Computed values

(0001)-oriented β-Si3N4 with surface concentrations of 6.0 × 10¹⁴ NH2/cm² and 6.0 × 10¹⁴ NH/cm², Cl atom (in Cl2H2NZr; bonded to Zr; accepting an H bond from N; Cl-Zr 2.56 Å) of the adsorbed product of the step N-ZrCl3* + NH3 → N-ZrCl2(NH2)* + HCl (earlier: ZrCl4 binds at N-H and loses Cl as HCl), coverage 0.67 × 10¹⁴ cm⁻² by PBEsol ΔSCF on r2SCAN+rVV10 geometries (remark: its lab check passed, but had no case like this; the product may have lower forms) -> Cl 2p3/2 binding energy (referenced to the vacuum level of the adsorbate-free surface, calibrated to one measured line) 201.69 eV
clean Si(100)-p(2×2) with buckled dimers, Cl atom (bonded to Si of the surface; one of 3 alike) of reacted PCl3 (split into P (on Si) and 3 × Cl (on Si)), coverage 0.85 × 10¹⁴ cm⁻² by r2SCAN ΔSCF on r2SCAN+rVV10 geometries (remark: its lab check passed, but had no case like this; other products may be lower) -> Cl 2p3/2 binding energy (referenced to the vacuum level of the adsorbate-free surface, calibrated to one measured line) 204.03 eV
bare amorphous InGaZnO4, Cl atom (bonded to Al, and to Zn of the surface) of intact adsorbed AlCl3, coverage 0.86 per nm² by r2SCAN ΔSCF on r2SCAN+rVV10 geometries (remark: its lab check passed, but had no case like this; one small patch, and a learned potential made the glass) -> Cl 2p3/2 binding energy (referenced to the vacuum level of the adsorbate-free surface, calibrated to one measured line) 204.58 eV
clean RuAl(110) surface, Cl atom (in Cl4Mo; bonded to Mo, and to Al of the surface) of reacted MoCl5 (split into Cl4Mo (on Al and Ru) and Cl (on Al and Ru)), coverage 1.00 × 10¹⁴ cm⁻² by PBEsol ΔSCF on r2SCAN+rVV10 geometries (remark: its lab check passed, but had no case like this; other products may be lower) -> EB(Cl 2p3/2) (EF = 0, calibrated to one experimental line) 198.70 eV
amorphous Al2O3 with 7.2 OH per nm², Cl atom (no bond to the surface; accepting 4 H bonds from O) of reacted SiMe2Cl2 (split into C2H6ClSi (on O) and Cl (with no bond to the surface)), coverage 0.90 per nm² by r2SCAN ΔSCF on r2SCAN+rVV10 geometries (remark: its lab check passed, but had no case like this; one small patch, and a learned potential made the glass; the surface is metastable, as it has a lower form; other products may be lower) -> Cl 2p3/2 binding energy (referenced to the vacuum level of the adsorbate-free surface, calibrated to one measured line) 203.04 eV
pristine Rh(111), Cl atom (in C2H6ClSi; bonded to Si, and to Rh of the surface) of reacted SiMe2Cl2 (split into C2H6ClSi (on Rh) and Cl (on Rh)), coverage 1.01 × 10¹⁴ cm⁻² by RPBE ΔSCF on r2SCAN+rVV10 geometries (remark: its lab check passed, but had no case like this; other products may be lower) -> EB(Cl 2p3/2) (EF = 0, calibrated to one experimental line) 198.82 eV
0.25 ML O(fcc)/Ir(111)-(2×2), Cl atom (in Cl3Si; bonded to Si; one of 2 alike) of reacted SiCl4 (split into Cl3Si (on Ir and O) and Cl (on Ir)), coverage 0.98 × 10¹⁴ cm⁻² by r2SCAN ΔSCF on r2SCAN+rVV10 geometries (remark: its lab check passed, but had no case like this; other products may be lower) -> EB(Cl 2p3/2) (EF = 0, calibrated to one experimental line) 199.35 eV
bare Ru(0001), Cl atom (bonded to Mo, and to 2 Ru of the surface; one of 2 alike) of intact adsorbed MoCl5, coverage 0.99 per nm² by r2SCAN ΔSCF on r2SCAN+rVV10 geometries (remark: its lab check passed, but had no case like this) -> EB(Cl 2p3/2) (EF = 0, calibrated to one experimental line) 198.81 eV
amorphous SiO2 with a surface OH density of 4.1 nm⁻², Cl atom (in BCl; bonded to B) of the adsorbed product of the step O-H* + O-BCl2* → (O)2BCl* + HCl (earlier: BCl3 binds at O-H and loses Cl as HCl), coverage 0.69 × 10¹⁴ cm⁻² by PBEsol ΔSCF on r2SCAN+rVV10 geometries (remark: its lab check passed, but had no case like this; one small patch, and a learned potential made the glass; the surface is metastable, as it has a lower form; the product may have lower forms) -> Cl 2p3/2 binding energy (referenced to the vacuum level of the adsorbate-free surface, calibrated to one measured line) 205.76 eV
pristine W(110), Cl atom (in ClSi; bonded to Si) of reacted SiCl4 (split into ClSi (on W) and 3 × Cl (on W)), coverage 0.88 × 10¹⁴ cm⁻² by r2SCAN ΔSCF on r2SCAN+rVV10 geometries (remark: its lab check passed, but had no case like this; other products may be lower) -> EB(Cl 2p3/2) (EF = 0, calibrated to one experimental line) 199.16 eV
clean m-ZrO2(-111), Cl atom (in Cl2Hf; bonded to Hf) of the adsorbed product of the step HfCl3* → HfCl2* + Cl* (earlier: HfCl4 dissociates at its bond to Cl), coverage 0.75 × 10¹⁴ cm⁻² by PBEsol ΔSCF on r2SCAN+rVV10 geometries (remark: its lab check passed, but had no case like this; the product may have lower forms) -> Cl 2p3/2 binding energy (referenced to the vacuum level of the adsorbate-free surface, calibrated to one measured line) 204.03 eV
clean m-HfO2(-111), Cl atom (in Cl3Si; bonded to Si, and to Hf of the surface; one of 2 alike) of reacted SiCl4 (split into Cl3Si (on Hf and O) and Cl (on Hf)), coverage 0.76 × 10¹⁴ cm⁻² by PBEsol ΔSCF on r2SCAN+rVV10 geometries (remark: its lab check passed, but had no case like this; other products may be lower) -> Cl 2p3/2 binding energy (referenced to the vacuum level of the adsorbate-free surface, calibrated to one measured line) 205.72 eV
pristine NiSi(010) in the Pnma setting with b as the smallest lattice parameter, Cl atom (bonded to Si, and to Ni of the surface; one of 2 alike) of intact adsorbed SiMeCl3, coverage 0.89 × 10¹⁴ cm⁻² by PBEsol ΔSCF on r2SCAN+rVV10 geometries (remark: its lab check passed, but had no case like this; the thin slab distorts; the surface is metastable, as it has a lower form; at best metastable, as a reacted form is lower) -> EB(Cl 2p3/2) (EF = 0, calibrated to one experimental line) 198.50 eV
half-monolayer (2×1) phase of O in triply coordinated sites on Mo(110), Cl atom (bonded to Ti; one of 2 alike) of intact adsorbed TiCl4, coverage 0.89 × 10¹⁴ cm⁻² by PBEsol ΔSCF on r2SCAN+rVV10 geometries (remark: its lab check passed, but had no case like this; partly dissociated, with a bond stretched by over 18%; at best metastable, as a reacted form is lower) -> EB(Cl 2p3/2) (EF = 0, calibrated to one experimental line) 197.98 eV
bare Cu(111), Cl atom (bonded to 3 Cu of the surface; one of 2 alike) of reacted Cl2 (split into 2 × Cl (on Cu)), coverage 1.14 per nm² by r2SCAN ΔSCF on r2SCAN+rVV10 geometries (remark: other products may be lower) -> EB(Cl 2p3/2) (EF = 0, calibrated to one experimental line) 198.29 eV